First-principles data

Calculations on an ordered monolayer of the phosphonic acid C2H7O3P (R-PO(OH)2 → RPO3H* + H*, R = ethyl, H* on a surface anion) on clean AlN(10-10) with BEEF-vdW on rev-vdW-DF2 geometries (remark: this kind of calculation missed its lab check; at one density or more, protons moved, so the layer isn't quite the equation's product; at one density or more, the molecules pull a cation off the surface, and may etch it) yield a packing density with the lowest energy per molecule among 2.59, 3.24 and 4.32 of 3.24 molecules/nm².
Calculations on an ordered monolayer of the phosphonic acid C12H27O3P (R-PO(OH)2 → RPO3* + H2, R = dodecyl) on bare Ag(111) with optB88-vdW on rev-vdW-DF2 geometries (remark: this kind of calculation missed its lab check) yield a packing density with the lowest energy per molecule among 3.47, 3.97 and 4.63 of 3.47 molecules/nm².
Calculations on an ordered monolayer of the phosphonic acid C10H6F17O3P (R-PO(OH)2 → RPO3H* + ½ H2, R = 1H,1H,2H,2H-perfluorodecyl) on bare Rh(111) with r2SCAN+rVV10 on rev-vdW-DF2 geometries (remark: this kind of calculation missed its lab check) yield a packing density with the lowest energy per molecule among 2.3, 2.68 and 3.22 of 3.22 molecules/nm².
Calculations on an ordered monolayer of the sulfonic acid C10H5F17O3S (R-SO3H → RSO3* + ½ H2, R = 1H,1H,2H,2H-perfluorodecyl) on bare Cu(100) substrate with BEEF-vdW on rev-vdW-DF2 geometries (remark: this kind of calculation missed its lab check) yield a packing density with the lowest energy per molecule among 2.25, 2.63 and 3.16 of 2.63 molecules/nm².
With rev-vdW-DF2, we obtain for an ordered monolayer of the phosphonic acid C6H7O3P (R-PO(OH)2 → RPO3H* + H*, R = phenyl, H* on a surface anion) on clean rutile SnO2(110) (remark: this kind of calculation missed its lab check; sensitive to the slab's thickness; at one density or more, not every molecule is bonded to the surface; at one density or more, protons moved, so the layer isn't quite the equation's product; at one density or more, a proton has passed between the heads, so the equation gives their average form) a packing density with the lowest energy per molecule among 2.33, 3.11 and 4.66 of 2.33 molecules/nm².
With rev-vdW-DF2, we obtain for an ordered monolayer of the phosphonic acid C7H9O3P (R-PO(OH)2 → RPO3H* + H*, R = benzyl, H* on a surface anion) on bare monoclinic HfO2(001) (remark: this kind of calculation missed its lab check; at one density or more, includes a rearrangement of the surface; at one density or more, protons moved, so the layer isn't quite the equation's product) a packing density with the lower energy per molecule (2.53 vs. 3.79) of 2.53 molecules/nm².
With optB88-vdW on rev-vdW-DF2 geometries, we obtain for an ordered monolayer of the sulfonic acid C12H26O3S (R-SO3H → RSO3* + ½ H2, R = dodecyl) on bare Pt(111) substrate (remark: this kind of calculation missed its lab check; at one density or more, includes a rearrangement of the surface) a packing density with the lowest energy per molecule among 3.75, 4.28 and 5 of 3.75 molecules/nm².
Calculations on an ordered monolayer of the thiol C10H5F17S (R-SH → RS* + ½ H2, R = 1H,1H,2H,2H-perfluorodecyl) on bare Al(111) substrate with BEEF-vdW on rev-vdW-DF2 geometries (remark: this kind of calculation missed its lab check) yield a packing density with the lowest energy per molecule among 2.42, 2.9 and 3.63 of 3.63 molecules/nm².